[PET-OMAD-S (machine-learned potential)] orthorhombic FeS2, under biaxial strain of -1% in the (001) plane: energy relative to the unstrained cell = 3.012 meV/atom, mean in-plane stress, positive in tension = -3.745 GPa
[Tersoff (force field)] 27R-CSi, uniaxial strain ε = +1.2% along [1-100]: energy relative to the unstrained cell = 2.248 meV/atom, uniaxial stress, positive in tension = 5.931 GPa
[PET-OMat-S (machine-learned potential)] MoO9W2 (space group #164), under biaxial strain of +3% in the (0001) plane: energy relative to the unstrained cell = 22.15 meV/atom, mean in-plane stress, positive in tension = 8.165 GPa
[PET-OMat-S (machine-learned potential)] Al10CoMo (space group #148), under biaxial strain of +0.8% in the (0001) plane: energy relative to the unstrained cell = 1.131 meV/atom, mean in-plane stress, positive in tension = 1.454 GPa
[GFN1-xTB (tight binding)] Si2CN4 (space group Aea2), +2.4% biaxial strain in the (001) plane: energy relative to the unstrained cell = 16.41 meV/atom, mean in-plane stress, positive in tension = 7.523 GPa
[PET-OMat-S (machine-learned potential)] ordered Ba0.5Sr0.5HfO3 (space group #123), +2% [110] uniaxial strain, lateral dimensions fixed (remark: doubtful: the cells may differ in a second way, such as a distortion that only some of them made, so their differences needn't come from the stated change): energy relative to the unstrained cell = 4.874 meV/atom, uniaxial stress, positive in tension = 5.610 GPa
[Stillinger-Weber (force field)] CdZn3S4 (space group P3m1), +2.25% shear strain between [0001] and [11-20]: energy relative to the unstrained cell = 0.869 meV/atom, shear stress = 0.584 GPa
[MACE-MPA-0 (machine-learned potential)] Ba3O7Ru2 (space group #139), +2% [001] uniaxial strain, lateral dimensions fixed: energy relative to the unstrained cell = 3.128 meV/atom, uniaxial stress, positive in tension = 3.142 GPa
[SevenNet-0 (machine-learned potential)] LaO3Y (space group #12), under biaxial strain of -2% in the (001) plane: energy relative to the unstrained cell = 9.198 meV/atom, mean in-plane stress, positive in tension = -4.889 GPa
[PBEsol] LuRbSe2 (space group #166), uniaxial strain ε = +3% along [0001]: energy relative to the unstrained cell = 5.080 meV/atom, uniaxial stress, positive in tension = 1.870 GPa
[SevenNet-0 (machine-learned potential)] Rb2Sn2O5 (space group P4/mmm), +2.4% uniaxial strain along [100]: energy relative to the unstrained cell = 2.059 meV/atom, uniaxial stress, positive in tension = 1.787 GPa
[LDA] HfO4Si (space group #119), (001) biaxial strain, ε∥ = +1.5%, ε⊥ = 0: energy relative to the unstrained cell = 6.912 meV/atom, mean in-plane stress, positive in tension = 6.934 GPa
[PET-OMat-S (machine-learned potential)] L12 Fe3Ga, uniaxial strain ε = -2.4% along [001]: energy relative to the unstrained cell = 1.014 meV/atom, uniaxial stress, positive in tension = -1.095 GPa
[PBE] Cd5HgS3Se3 (space group #8), under biaxial strain of +2% in the (001) plane: energy relative to the unstrained cell = 4.232 meV/atom, mean in-plane stress, positive in tension = 1.174 GPa
[RPBE] Ca3CTe (space group Pm-3m), -2.25% uniaxial strain along [001]: energy relative to the unstrained cell = 3.966 meV/atom, uniaxial stress, positive in tension = -2.098 GPa
[PBE] CuPt-ordered InP0.5As0.5 (space group #160), under biaxial strain of -1% in the (0001) plane: energy relative to the unstrained cell = 2.025 meV/atom, mean in-plane stress, positive in tension = -1.180 GPa
[MACE-MPA-0+D3(BJ) (machine-learned potential)] orthorhombic HgO, shear strain of +1.5% between the [001] and [100] directions: energy relative to the unstrained cell = 0.098 meV/atom, shear stress = 0.124 GPa
[GFN1-xTB (tight binding)] Al2GaIn4P7 (space group #160), uniaxial strain ε = -3% along [0001]: energy relative to the unstrained cell = 6.696 meV/atom, uniaxial stress, positive in tension = -2.913 GPa
[PBE] Mg2N5P3Si4Zn2 (space group #1), +2% [100] uniaxial strain, lateral dimensions fixed: energy relative to the unstrained cell = 4.772 meV/atom, uniaxial stress, positive in tension = 5.458 GPa
[PET-OMat-S (machine-learned potential)] Mo2W (space group #164), uniaxial strain ε = +3% along [0001]: energy relative to the unstrained cell = 11.60 meV/atom, uniaxial stress, positive in tension = 7.513 GPa
[PET-OMat-S (machine-learned potential)] CoGePt3Si3 (space group #6), +1.5% [100] uniaxial strain, lateral dimensions fixed: energy relative to the unstrained cell = 2.623 meV/atom, uniaxial stress, positive in tension = 3.722 GPa
[PBEsol] GeSi2 (space group #164), (0001) biaxial strain, ε∥ = +3.6%, ε⊥ = 0: energy relative to the unstrained cell = 33.73 meV/atom, mean in-plane stress, positive in tension = 6.646 GPa
[PET-OMat-S (machine-learned potential)] cristobalite-type BAsO4 (space group I-4), +3% biaxial strain in the (001) plane, other dimensions held: energy relative to the unstrained cell = 6.690 meV/atom, mean in-plane stress, positive in tension = 2.864 GPa
[PBE+D3(BJ)] AuCdP3 (space group #12), (010) biaxial strain, ε∥ = -3%, ε⊥ = 0 (remark: doubtful: it includes the strain energy of another functional's geometry): energy relative to the unstrained cell = 19.99 meV/atom